Calculated properties

La3Te2S in P-3m1, (10-10) face, film thickness 11.2 Å by r2SCAN -> calculated band-gap energy 0.00 eV
SnSb3 in Pmm2 by r2SCAN+SOC (remark: doubtful: the cell may not be fully relaxed) -> near-Fermi-level density of states (DOS, window half-width ≈ 0.4 eV) 0.458 states/eV per atom
W3GaAl3Ge2 in C2 by PBEsol -> ΔEf -0.12 eV atom⁻¹
BaHfAs2O8 in P-3 by PBEsol -> relative permittivity εr (electronic contribution, averaged over directions) 3.407, n_avg (long-wavelength limit, mean over directions) 1.846
Y5Ir4Ni in P4/mmm, (110) face, film thickness 4.7 Å by HISS -> calculated band-gap energy 0.00 eV
ScSnO2 in R-3m, (11-20) face, film thickness 6.4 Å by HSE06 (remark: doubtful: it includes the strain energy of another functional's geometry) -> γ_surf 1.01 J m-2
Sr4IrPt3Si4 in I-42m by optPBE-vdW -> near-Fermi-level density of states (DOS, window half-width ≈ 0.4 eV) 0.521 states/eV per atom
MgO2 in Pa-3, Ag_Mg, 1 of 16 replaced by r2SCAN -> total spin moment per cell 1 Bohr magnetons, largest on-site spin moment 0.403 Bohr magnetons
ErTiGe, thin film exposing the (001) face, about 8 Å thick, with gadolinium in place of the outermost erbium by LDA (VWN) -> near-Fermi-level density of states (DOS, window half-width ≈ 0.2 eV) 0.844 states/eV per atom, electron spin polarization in an energy window around EF 11.06 %, largest on-site spin moment 6.941 Bohr magnetons
In2Ga3As4Sb in I-4m2, (100) face, film thickness 4.2 Å by r2SCAN -> γ_surf 0.47 J m-2
Au2CuSn3 in P312, neutral Cu_Au (next to 2 Cu and 6 Sn), 36-atom host supercell, chemical potentials taken from the elemental phases by vdW-DF (remark: doubtful: it includes the strain energy of another functional's geometry) -> formation energy E_f -0.27 eV
SrCoSeO6 in P312, (11-20) face, film thickness 4.9 Å by HSE06 -> largest on-site spin moment 2.008 Bohr magnetons